Computed values

Formula, Space group, System, Theory, Remark, Result, experiment
monoclinic sodium ferrite (NaFeO2), C2/m, under biaxial strain of -0.5% in the (100) plane, SevenNet-0+D3(BJ) (machine-learned potential), -, elastic strain energy 0.361 meV atom⁻¹; mean biaxial stress (tension positive) -1.076 GPa, -
LiGaSSe, -, "2D form, at the lattice parameters of InGaSSe", r2SCAN+D3(BJ), doubtful, EA 3.18 eV, -
iron(III) oxychloride (FeOCl), -, 2D form, GGA-PBEsol, not the ground state, density of states within about 0.2 eV of the Fermi energy 0.952 states/eV per atom; spin polarisation near the Fermi level -46.69 %; in-plane ⟨Y_2D⟩ 82.56 N/m; largest single-site spin moment (m_max) 3.083 Bohr magnetons, -
face-centered cubic gold, -, -, GGA-PBE, -, density 18.23 g/cm3; average distance from each atom to its closest neighbor 2.938 Å; cell parameter a 4.156 Å; average Au-site bond length (12 nearest neighbors) 2.938 Å, "density = 19.32 g/cm³ (ccp, 293 K), a = 4.08 Å (fcc)"
rhombohedral TlAl7, R-3m, -, PET-OMAD-S (machine-learned potential), -, volume per atom 18.2 A^3/atom, -
trigonal trigermanium tetranitride (Ge3N4), P31c, under biaxial strain of +1% in the (10-10) plane, GGA-PBEsol, doubtful, reciprocal of the direction-averaged inverse hole effective mass 1.378 m₀, -
hexagonal KAgO, P6_3/mmc, -, SevenNet-0 (machine-learned potential), -, heat of formation -0.53 eV atom⁻¹, -
rhombohedral ZrTi6N7, R-3m, -, PET-OMAD-S (machine-learned potential), without LO-TO splitting, highest-frequency Γ mode without LO–TO splitting 621 cm-1, -
trigonal TiMo3Se4Te4, P3m1, "+2% (0001) biaxial strain, out-of-plane dimension fixed", PBE+D3(BJ), -, average distance from each atom to its closest neighbor 2.626 Å; smallest first-neighbour distance of selenium 2.525 Å; d_max from Se to its first coordination shell 2.574 Å, -
RbH8GaN4, P4/n, -, SevenNet-l3i5+D3(BJ) (machine-learned potential), -, c44 8.85 GPa; Poisson's ratio (Voigt–Reuss–Hill average) 0.235; longitudinal sound speed in the polycrystalline material 3.248 km/s; v_t (polycrystal) 1.911 km/s; elastic Debye temperature θ_D 290.1 K, -
thortveitite-type magnesium diarsenate, -, -, r²SCAN, -, electron effective mass m* 0.42 m₀, -
HgInAlTe4, I-4, -1.2% uniaxial strain along [110], MACE-MPA-0 (machine-learned potential), -, elastic strain energy 0.601 meV atom⁻¹; uniaxial stress (tension positive) -0.461 GPa, -